{"compound": "H at an interstitial site in amorphous In-Ga-Zn oxide (In:Ga:Zn = 2:1:3 at. ratio)", "system": "162-atom sample no. 3, Fermi level at the conduction band minimum, against ½H2", "method": "HSE06 hybrid DFT", "remark": "a learned potential made the glass; not checked against measurements", "formation energy at the most stable site in charge state +1 [eV]": -1.02, "defect formation energy at the lowest-energy site (q = -1, only the hydride counted for q = -1) [eV]": 0.64}
{"compound": "the first intermediate in the aqueous cleavage of the Si-N bond of Si(NHSiH3)3-NH2 (a cluster model of silicon nitride) by H3PO4 with H3O⁺", "system": "3 further explicit waters, etchant at 1 mol/L, its parts already together, associative path; at this point: adduct", "method": "B3LYP-D4/C-PCM", "Si(central)–N(leaving) bond length [Å]": 2.033, "length of the new Si-O bond [Å]": 1.822, "∠(new bond, bond to LG) [deg]": 177}
{"compound": "gas-phase dissociation Ru(acac)2(CO)2 → Ru(acac)2(CO) + CO", "system": "acac: acetylacetonato", "method": "r2SCAN-D4//ωB97X-D3(BJ)", "remark": "not checked against measurements", "BDE(0 K) [eV]": 2.02}
{"compound": "chlorine substituting for oxygen in amorphous gallium zinc oxide with Ga:Zn = 1:2", "system": "charge +1, as a chloride ion, with Cl bonded to Ga at 2.34 Å, Zn at 2.43 Å, Zn at 2.60 Å, Zn at 2.80 Å", "method": "r2SCAN meta-GGA", "remark": "a learned potential made the glass", "wavenumber of the highest harmonic normal mode of the defect in a frozen host [cm^-1]": 289, "net Bader charge of that chlorine atom [e]": -0.63}
{"compound": "initially unpassivated nickel (100) surface with nitrogen adsorbed to an areal density of 4.2 atoms/nm²", "system": "reaction 1/2 N2(g) → N(surface), 0.96 nm² cell", "method": "RPBE//r2SCAN+rVV10", "remark": "r2SCAN+rVV10 missed its lab check; its electronic state is in doubt", "average reaction energy from zero to this coverage [eV]": -0.57, "interval-averaged reaction energy (coverage from 1.0/nm² to the current coverage) [eV]": -0.58}
{"compound": "α-cristobalite SiO2(101) with 4.9 single silanols per nm²", "system": "reaction O-Si(nPr)(OMe)2* + H2O → O-Si(nPr)(OH)(OMe)* + MeOH (co-reactant's ligand exchange; following O-H* + Si(nPr)(OMe)3 → O-Si(nPr)(OMe)2* + MeOH; the grafted Si is bonded to one O of the surface), 1.63 nm² cell", "method": "transition-state theory on ωB97M-V//r2SCAN+rVV10 with a CCSD(T) cluster correction", "remark": "r2SCAN+rVV10 missed its lab check on barriers; a higher saddle may lie on the way", "log k (base 10, s⁻¹) referenced to the adsorbed state, T = 300 °C": -0.8, "log k (base 10, s⁻¹) referenced to the adsorbed state, T = 400 °C": 1.0}
{"compound": "bixbyite Sc2O3", "system": "substitutional S impurity at the O site, with the pure elements as reservoirs", "method": "HSE06 hybrid DFT", "remark": "an unsure finite-size correction; not checked against measurements", "formation energy (charge +6, Fermi level at VBM) [eV]": -4.55}
{"compound": "3C-SiC", "system": "substitutional Al impurity at the C site, charge +1, 2 unpaired electrons, no free-carrier scattering, 1e20 defects/cm³", "method": "r2SCAN + T-matrix and Boltzmann transport", "remark": "this method missed its lab check on dopants that give free carriers; the defect's scattering is probably a little low; leaves out scattering by the defect's spin or reorientation; rough, as its electronic state depends on the k-points", "mean phonon relaxation rate due to defect scattering at 2 THz [ns⁻¹]": 0.95, "mean phonon relaxation rate due to defect scattering at 3 THz [ns⁻¹]": 6.7, "mean phonon relaxation rate due to defect scattering at 4 THz [ns⁻¹]": 46, "mean phonon relaxation rate due to defect scattering at 6 THz [ns⁻¹]": 390, "mean phonon relaxation rate due to defect scattering at 8 THz [ns⁻¹]": 230, "mean phonon relaxation rate due to defect scattering at 12 THz [ns⁻¹]": 140}
{"compound": "gas-phase dissociative ionization e⁻ + AlMe(NH2)2 → AlMe(NH2)⁺ + NH2 + 2 e⁻", "method": "CCSD(T)//ωB97X-D3(BJ)", "remark": "not checked against measurements", "0 K thermochemical limit for the reaction [eV]": 11.05}
{"compound": "zinc-blende-type GaN alloyed with Zn and Nb at cation fractions of 4.17% and 2.08%, respectively", "system": "stress-free, one quasi-random Ga45Zn2NbN48 cell", "method": "DFT (PBEsol)", "remark": "not checked against measurements", "relative energy (wurtzite phase = 0) [meV per formula unit]": 20.4}
{"compound": "elementary step CH3C* + * → CH2C* + H* on Co(0001)", "method": "rev-vdW-DF2", "C-H separation at the saddle point for the dissociating bond [Å]": 1.57, "imaginary frequency of the transition state (magnitude, rigid slab) [cm^-1]": 917, "net Bader charge of the adsorbate at the transition state [e]": -0.55, "ΔZPE‡ (forward) [eV]": -0.13}
{"compound": "Mo(CH2CHCH2)Cp(CO)2 adsorbed on Mo(111)", "method": "optB88-vdW//rev-vdW-DF2", "remark": "the same calculation in rev-vdW-DF2 missed its lab check on binding energies; some starts fell apart, so it may be short-lived", "G_ads (harmonic), 10 Pa, 200 °C [eV]": -2.18, "G_ads (harmonic), 10 Pa, 300 °C [eV]": -1.84, "G_ads (harmonic), 10 Pa, 400 °C [eV]": -1.51}
{"compound": "ZrO2 (Pca2₁) doped with Ce at 6.25% of the cation sublattice", "system": "stress-free, one quasi-random Zr30Ce2O64 cell, single domain, axis 1 the long one and 3 along the polarization as counted from fluorite", "method": "r2SCAN+rVV10", "clamped-ion term e33^(0) [C/m2]": 0.66, "ion-relaxation contribution to e33 [C/m2]": -2.44, "C33 at fixed internal atomic coordinates [GPa]": 416}
{"compound": "MFM capacitor at V = 0 (film: Pca21 Hf0.5Zr0.5O2 (111), both electrodes: Ru (0001))", "system": "6 cation planes thick, ordered alloy, hcp Ru strained to fit the film, abrupt single-domain model, polarization counted from cubic fluorite, with 1/2 H added for each outermost cation at its top interface, polarized away from the top interface", "method": "PBEsol on r2SCAN+rVV10 geometries", "remark": "not checked against measurements", "out-of-plane electric field in the film (negative when opposite to the polarization) [MV/cm]": 0.9}
{"compound": "gaseous Ni(dmap)2", "system": "10 Pa in 100 Pa of N2, dmap: 1-dimethylamino-2-propoxide", "method": "unimolecular rate theory on ωB97M(2)//PBE0-D3(BJ)", "remark": "the same calculation in ωB97M-V missed its lab check on main-group rates; faster routes may be missing; the fastest channel needs a change of spin, so may be far slower; a ground state's spin is unsure", "common logarithm of the total one-step unimolecular decomposition rate constant, in s⁻¹, at 100 °C": -17.2, "common logarithm of the total one-step unimolecular decomposition rate constant, in s⁻¹, at 200 °C": -8.7, "common logarithm of the total one-step unimolecular decomposition rate constant, in s⁻¹, at 300 °C": -3.2, "common logarithm of the total one-step unimolecular decomposition rate constant, in s⁻¹, at 400 °C": 0.1, "T(k_tot = 0.01 s⁻¹) for one-step unimolecular decomposition [°C]": 330}
{"compound": "polar orthorhombic (Pca21) ZrO2 with Ti on 6.25% of the cation sites", "system": "(111) film at 0% biaxial strain, one quasi-random Zr30Ti2O64 cell, single domain, axis 1 the long one and 3 along the polarization as counted from fluorite", "method": "r2SCAN meta-GGA", "remark": "not checked against measurements", "elastic modulus C44 [GPa]": 81, "elastic modulus C55 [GPa]": 68, "elastic modulus C66 [GPa]": 112}